DFT results

## ZrNbMoCu (F-43m, #216)
PBEsol results
volume: 16.5 Å³ per atom